Simulation summary

Within rev-vdW-DF2//r²SCAN+rVV10, the reaction C2H2(g) → C2H2* (addition to dangling bonds; one C atom bonds to each site) at two neighbouring atoms of a step's edge (bare Si and bare Si) on otherwise H-saturated Si(001)(2×1) containing SB steps without rebonding (A = 4.73 nm² per surface cell) (remark: r2SCAN+rVV10 missed its lab check on barriers; a spin crossing wasn't calculated) is found to have an activation barrier (from the adsorbed state) of -0.08 eV, a transition-state energy (relative to the separated reactants) of -0.97 eV, a reverse barrier of 2.35 eV and an overall barrier (largest rise from any state to a later one) of 0.00 eV.
Within RPBE//r²SCAN+rVV10, the reaction O-H* + O-SiH(NMe2)2* → (O)2SiH(NMe2)* + HNMe2 (later ligand exchange; following O-H* + SiH(NMe2)3 → O-SiH(NMe2)2* + HNMe2; the grafted Si is bonded to one O of the surface) on a-SiO2 surface, OH coverage 4.1 nm⁻² (A = 1.45 nm² per surface cell) (remark: r2SCAN+rVV10 missed its lab check on barriers; one patch of a glass that a learned potential made) is found to have an activation barrier of 0.48 eV and a reverse barrier (from the adsorbed products) of 0.79 eV.
The reaction PH2* → PH* + H* (decomposition of an adsorbed fragment; the group's H moves to a surface Si atom that is two bonds from its site, and its P atom bonds to a surface Ge atom that is two bonds from its site) at the two atoms of one dimer (Si-PH2 and Si-H) on otherwise bare Si(001)-2×1 with one Ge atom in the nearest like top site that isn't bonded to the site (A = 2.36 nm² per surface cell) was studied in rev-vdW-DF2//r²SCAN+rVV10 (remark: r2SCAN+rVV10 missed its lab check on barriers; a bare dimer is flat rather than buckled in some state; a spin crossing wasn't calculated), where its activation barrier equals 0.98 eV.
Within ωB97M-V//r²SCAN+rVV10, the reaction TiCl4 → TiCl3* + Cl* on amorphous Al2O3 with 7.2 OH per nm² (1.11 nm² cell) (remark: r2SCAN+rVV10 missed its lab check on barriers; an unconfirmed saddle; one patch of a glass that a learned potential made; other bonds change too; the saddle may be that of another motion; the slab has a lower form) is found to have an activation barrier (from the adsorbed state) of 0.38 eV and a transition-state energy (relative to the separated reactants) of -1.33 eV.
The reaction N-H* + Ru(EtCp)(dmpd) → N-Ru(EtCp)* + Hdmpd (Ru(EtCp)(dmpd) = (2,4-dimethylpentadienyl)(ethylcyclopentadienyl)ruthenium) at a full inhibitor layer of butanal (bound by butanal → C4H8O*; 0.9 per nm²) on NH2/NH-terminated amorphous Si3N4 (4.3 NH2/nm², 4.3 NH/nm²) (A = 1.16 nm² per cell) was studied in HSE06-D3(BJ)//r²SCAN+rVV10 (remark: not checked against measurements; crowded by its periodic images; from a constrained structure, not a true saddle; its edge-sharing tetrahedra may be unusually reactive; one patch of a glass that a learned potential made; the slab has a lower form), where its activation barrier (from the adsorbed state) equals 1.75 eV.